Within PBEsol, Mn1 Rh3 Sc2 (P3̄m1, No. 164) is found to have a net magnetic moment μ of 0.75 μB/atom.